CdZn$_3$Se$_2$Te$_2$ [Pmm2, #25] by optB88-vdW → ΔE$_f$ -0.49 eV/atom
HfZr$_2$SiC$_4$ [P3m1, #156] by r²SCAN-L → ΔE$_f$ -0.30 eV/atom